Within DFT (r2SCAN), the (20-25) surface of Ca2Rh3Si (calcium rhodium silicide) (R-3m) is found to have a work function of 3.19 eV. Within DFT (r2SCAN), the (110) surface of YHfAu6 (P4mm) is found to have a work function of 4.23 eV.